[DFT (PBE)] Nb4C3Si [P63/mmc], -1% uniaxial strain along [0001] (remark: doubtful): DOS within ~0.4 eV of EF = 0.384 states/eV per atom
[PBE+D3(BJ)] Ga2TeSe [P-6m2], (0001) plane strained biaxially by -2%: out-of-plane strain ε⊥ for the (0001) orientation = 1.127 %
[DFT (PBEsol)] MoW3O12 [P4], (100) plane strained biaxially by -2%: lowest zone-centre optic mode frequency (negative when imaginary) = -207.9 cm⁻¹
[DFT (PBE)] zinc-blende aluminum antimonide, (001) plane strained biaxially by +1% (remark: doubtful): conduction-band effective mass = 0.16 m₀ [measured: unstrained AlSb (F-43m): electron mass = 0.3 m_e (mean value)]
[DFT (r2SCAN)] ε-titanium dihydride, (001) plane strained biaxially by +0.8%: lattice constant a = 3.225 Å, length of lattice vector c = 4.136 Å, density = 3.851 g/cc, avg. NN distance rNN = 1.916 Å, shortest bond length from Ti to its first coordination sphere = 1.916 Å, first-shell Ti bond distance (max.) = 1.916 Å [measured: unstrained TiH2 (tetragonal, I4/mmm): density = 3.9 g/cm³; unstrained TiH2 (ε, face-centred tetragonal, I4/mmm): a = 4.44 Å (face-centred tetragonal cell, cathodically formed hydride layer)]
[DFT (r2SCAN)] CaLaCo3O7 [P21]: largest atomic spin magnetic moment = 2.850 μB
[PBE+U] MnCuBaF7 [C2/c]: heat of formation = -2.97 eV/atom
[DFT (PBEsol)] L12 LaPb3 [Pm-3m] (remark: doubtful): ⟨vF⟩ = 5.418 10⁵ m/s
[DFT (PBEsol)] TiSi2O6 [C222] (remark: doubtful): conduction-band effective mass = 3.16 m₀
[DFT (PBEsol)] Y2Sr2CP2 [P-6m2]: heat of formation = -0.54 eV/atom
[PET-MAD-S 1.6+D3(BJ) (machine-learned potential)] In4Se3S [P-6m2]: bulk modulus B = 30 GPa
[DFT (PBE)] Mg6WSO12 [R-3] (remark: doubtful: it includes the strain energy of another functional's geometry): heat of formation = -2.25 eV/atom
[AM05] Sn2Cu3Au3 [P-6m2]: computed energy band gap = 0.00 eV
[DFT (PBEsol)] NaTiTeSe [R3m], at p = 8 GPa (remark: doubtful): length of lattice vector c = 21.38 Å
[GLLB-SC] calcium phosphide [P-3m1], uniaxial strain ∥ [11-20]: +2%, transverse dimensions constant: hole effective mass (harmonic mean over directions) = 0.543 m₀
[DFT (PBE)] Fe5CoSe6 [P-3m1], +1.5% uniaxial strain along [11-20]: average transverse strain = -0.434 %
[PET-MAD-S 1.6 (machine-learned potential)] Ge5SiN8 [F-43m]: modulus of rigidity (Hill average) = 185.7 GPa, E_VRH = 448.4 GPa, elastic stiffness c11 = 418.3 GPa, elastic stiffness c12 = 174.0 GPa, elastic stiffness c44 = 245.8 GPa
[DFT (LDA)] AgScO2 [P3m1] (remark: doubtful: the cell is unstable against strain in DFT): elastic stiffness c11 = 148.7 GPa, elastic stiffness c12 = 116.8 GPa, elastic stiffness c13 = 87.45 GPa, elastic stiffness c33 = 148.8 GPa, elastic stiffness c44 = -40.68 GPa
[r2SCAN+D3(BJ)-ATM] potassium fluoride [Fm-3m]: conduction-band effective mass = 0.54 m₀
[DFT (PBE)] Hf2CaBaO6 [P4/mmm]: density = 7.316 g/cc, avg. NN distance rNN = 2.245 Å, lattice constant a = 5.874 Å, length of lattice vector c = 4.147 Å, average distance from the Hf site to its 6 nearest neighbors = 2.076 Å
[PET-OMAD-S (machine-learned potential)] Sc2AgNaTe4 [P4/mmm]: modulus of rigidity (Hill average) = 25.29 GPa, E_VRH = 65.81 GPa, elastic stiffness c11 = 111.7 GPa, elastic stiffness c12 = 16.82 GPa, elastic stiffness c13 = 26.55 GPa, elastic stiffness c33 = 138.0 GPa
[PBE+U] VSr2Na3O6 [Fddd]: net spin moment = 0.00 μ_B/atom
[r2SCAN+D3(BJ)] cubic barium fluoride: conduction-band effective mass = 0.50 m₀
[RPBE] Mn5CuSe6 [R-3] (remark: not the ground state): net spin moment = 1.78 μ_B/atom